Computed values

Formula	Space group	Case	Method	Remark	Result
hexagonal MoSi₂(101̄1) surface (Si-terminated) containing one Sn-on-Mo point defect at a depth of 2.4 Å	-	-	BEEF-vdW on rescaled rev-vdW-DF2 geometries	the same calculation in rev-vdW-DF2 missed its lab check on pure metals; metastable, as a structure with a displaced host atom lies over 1 eV lower	substitution energy referenced to solid α-Sn and solid Mo 4.71 eV; segregation energy relative to the equivalent site 4.6 Å below the surface (negative if this site is favored) -0.68 eV
Ru₂Si	#62	free-standing [001] NW (diameter 0.58 nm), wire stoichiometry Ru₁₀Si₅, 15 atoms in the 1D unit cell	RPBE on rescaled r2SCAN geometries	not checked against measurements; partly reconstructed from the ideal cut	E − E_bulk per atom at 0 K 1.262 eV/atom; excess energy normalized by the nominal surface area at 0 K 2.21 J/m^2
interfacial diffusion of Mg along the Ti-terminated Al(111)–TiN(111) coincidence boundary	-	periodic interface cell with 13:12 surface cells, 16.1° between the lattices, TiN strain -1.7% × -1.7%	RPBE	the same calculation in r2SCAN missed its lab check; an idealized interface	migration barrier of the Mg_Al–V_Al complex in the [1̄01] direction 0.63 eV; migration barrier of the Mg_Al–V_Al complex in the [12̄1] direction 0.63 eV
Al₂O₃-on-silicon system with (001) substrate orientation	-	Al atom (bonded to 5 O at 1.82 to 1.92 Å; 1.9 Å from the defect's centre; 4.9 Å into the amorphous Al2O3 from the interface) at an O vacancy (charge +2; 4.3 Å into the amorphous Al2O3 from the interface) in a stack	HSE06 ΔSCF	atoms' shifts narrowly missed their lab check; one small model of the interface; includes a wider rearrangement of the stack; an unsure alignment; the frozen core made Al's shifts 12% off in test molecules	Al 2p binding energy shift relative to the average inside the defect-free amorphous Al₂O₃ 0.38 eV
an O vacancy with added N near the interface of amorphous Al2O3 on amorphous InGa3Zn2O8	-	5.2 Å into the amorphous Al2O3 from interface 1	r²SCAN	one site in one model; shallow levels aren't counted; the defect moves or rebonds away from this site; includes a wider rearrangement of the stack; a more oxidized form may be more stable	preferred charge state for a Fermi level at the valence band top of amorphous InGa₃Zn₂O₈ 5 e
ordered Hf₀.₅Zr₀.₅O₂	#7	defect pair of a Sr-on-Hf substitution and an Y-on-Hf substitution, polar orthorhombic, layer-by-layer Hf/Zr ordering on (001), defect charge 0, total spin 1/2, defect point group ≈ C1	r2SCAN on HSE06 geometries	a lower, rearranged state exists	total spin population on the Hf atoms -0.01 electrons; total spin population on the O atoms 1.04 electrons; total spin population on the Sr atoms 0.00 electrons; total spin population on the Y atoms 0.00 electrons; total spin population on the Zr atoms -0.03 electrons
pristine molybdenum (110) substrate	-	C atom (bonded to 2 H and C, and to 3 Mo of the surface; one of 2 alike) of intact adsorbed (2,4-dimethylpentadienyl)(ethylcyclopentadienyl)ruthenium, adsorbed at a surface density of 0.89 × 10¹⁴ per cm²	r2SCAN on r2SCAN+rVV10 geometries	partly dissociated, with a bond stretched by over 18%	ground-state Bader charge of C -0.49 e; Bader atomic charge q(C) in the core-hole final state, hole charge counted -1.24 e; number of electrons gained by the adsorbate on core-hole formation from Bader analysis, which overestimates the charge transfer 0.78; full span of initial-state C 1s XPS shifts within the set of like atoms (highest − lowest) 0.12 eV
MoC (molybdenum monocarbide)	#187	Fe-on-Mo substitution, Δμ_i ≤ 0 and vacancy E_f ≥ 0 as the only bounds on the rich limits, no limits from other compounds	optB86b-vdW on r2SCAN geometries	not checked against measurements	solution energy of Fe under Mo-rich conditions, relative to bulk Fe 1.66 eV; solution energy of Fe under C-rich conditions, relative to bulk Fe 1.21 eV
Si vacancy (V_Si) near the Al₂O₃/4H-SiC(0001) interface	-	Si face ((0001)) of 4H-SiC in contact with Al₂O₃, interface 1, 0.8 Å in on the 4H-SiC side, 3 C + 1 O neighbours bonded	TASK	one site in one model; the defect moves or rebonds away from this site; includes a wider rearrangement of the stack; not converged with the cell's size; a broken-symmetry spin state; the same calculation in HSE06 missed its lab check	effective correlation energy U_eff at charge state -2 -0.92 eV
AlN (aluminum nitride)	-	defect pair of a Ti-on-Al substitution and a Zn-on-Al substitution, lowest-energy configuration for each charge state	HSE06	not checked against measurements	relaxation volume for q = -1, E_F at the VBM 8.8 Å^3; relaxation volume of the defect with charge -1, electron chemical potential at the CBM 1.8 Å^3; formation energy shift per percent of tensile biaxial (001) strain, q = -1, at E_F = E_V -337 meV/%; strain derivative of the defect formation energy for uniaxial stress along [100] (tensile strain positive), charge state -1, E_F at the VBM, minimum over defect orientations -122 meV/%; max ∂E_form/∂ε for [100] uniaxial stress, tension positive, maximum taken over orientations, charge state q = -1, ε_F = VBM -115 meV/%
O vacancy with added H near the amorphous HfO₂/amorphous Al₂O₃ interface	-	0.9 Å into the a-HfO₂ from interface 1	HISS	one site in one model; not checked against measurements	detachment energy of hydrogen as a free atom, with the charge state staying at 0 2.27 eV
zinc blende AlN with Sr on 4.17% of the cation sites and Ge on 4.17% of the cation sites	-	stress-free, one quasi-random Al44Sr2Ge2N48 cell	r²SCAN	not checked against measurements	lattice parameter a 4.420 Å